Computed values

Pt2NbMg(110) surface (space group P4/mmm), t_film = 4.0 Å; HSE06; work function Φ: 4.33 eV
double perovskite CoSr2TeO6, Ni-for-Co substitution (Ni_Co), sublattice concentration 1/4; HISS; theoretical widest DOS gap near the Fermi level EF: 4.226 eV; theoretical HOMO-LUMO energy gap ΔEHL: 4.226 eV; total magnetic moment per cell: 11 Bohr magnetons; highest spin moment of any atom: 2.722 Bohr magnetons
La9In3O2 (space group P-3m1), Sn substituting for In (site 2 of 2), 1 in 6; HSE06; ΔE_sub: -0.51 eV
Ni2PtPdFe3 (space group P-1); r2SCAN; density of states within about 0.4 eV of the Fermi energy: 0.736 states/eV per atom; spin polarization near the Fermi level: -63.92 %; highest spin moment of any atom: 3.159 Bohr magnetons; ΔH_mix relative to Fe3Pt2Ni2 (C2/m) and Fe3Pd2Ni2 (C2/m): -2.432 meV/atom